Calculated properties

| formula | case | theory | remark | result |
|---|---|---|---|---|
| amorphous phase of In-Ga-Zn-O with 5:1:6 cation stoichiometry | hydroxyl's O at interstitial H (charge +1) | HSE06 on r²SCAN geometries | such values missed their lab check; a learned potential made the glass; some sites aren't minima in HSE06; some sites include a lasting rearrangement of the glass | size of the quadrupole coupling C_Q of ¹⁷O (mean over 30 sites) 5.34 MHz; size of the quadrupole coupling C_Q of ¹⁷O (lowest of 30 sites) 3.18 MHz; size of the quadrupole coupling C_Q of ¹⁷O (highest of 30 sites) 7.05 MHz; scatter (1σ) of the size of the quadrupole coupling C_Q of ¹⁷O (over 30 sites) 1.13 MHz; size of the quadrupole coupling C_Q of ¹⁷O (mean over the 11 sites where it's bonded to 2 In and 1 Zn) 5.25 MHz; size of the quadrupole coupling C_Q of ¹⁷O (mean over the 7 sites where it's bonded to 3 In) 5.57 MHz |
| amorphous oxide of Ga and Zn in the atomic ratio 1:2 | O atom (of those within 4 Å) whose 1s level changes most at an O vacancy holding one H (charge +1) | LAK on r²SCAN geometries | such values missed their lab check; a learned potential made the glass; some sites include a lasting rearrangement of the glass | size of the quadrupole coupling C_Q of ¹⁷O (mean over 21 sites) 3.11 MHz; size of the quadrupole coupling C_Q of ¹⁷O (lowest of 21 sites) 1.66 MHz; size of the quadrupole coupling C_Q of ¹⁷O (highest of 21 sites) 5.55 MHz; scatter (1σ) of the size of the quadrupole coupling C_Q of ¹⁷O (over 21 sites) 1.22 MHz; size of the quadrupole coupling C_Q of ¹⁷O (mean over the 5 sites where it's bonded to 1 Ga and 2 Zn) 4.44 MHz; size of the quadrupole coupling C_Q of ¹⁷O (mean over the 10 sites where it's bonded to 1 Ga and 3 Zn) 2.33 MHz |
| amorphous oxide of In and Ga in the atomic ratio 1:2 | hydroxyl's O at interstitial H (charge -1; with two electrons trapped on metals) | LAK on r²SCAN geometries | such values missed their lab check; a learned potential made the glass; some sites may ionize in a larger cell; some sites aren't minima in HSE06; most sites include a lasting rearrangement of the glass; most sites are probably less stable than at charge +1 | size of the quadrupole coupling C_Q of ¹⁷O (mean over the 4 sites where it's bonded to 2 In and 1 Ga) 5.22 MHz; size of the quadrupole coupling C_Q of ¹⁷O (mean over the 11 sites where it's bonded to 1 In and 1 Ga) 6.29 MHz; size of the quadrupole coupling C_Q of ¹⁷O (mean over the 7 sites where it's bonded to 1 In and 2 Ga) 4.74 MHz |
| amorphous oxide of Ga and Zn in the atomic ratio 5:1 | O atom (of those within 4 Å) whose 1s level changes most at an O vacancy (charge +2) | LAK on r²SCAN geometries | such values missed their lab check; a learned potential made the glass; some sites include a lasting rearrangement of the glass | size of the quadrupole coupling C_Q of ¹⁷O (mean over the 5 sites where it's bonded to 3 Ga and 1 Zn) 2.96 MHz |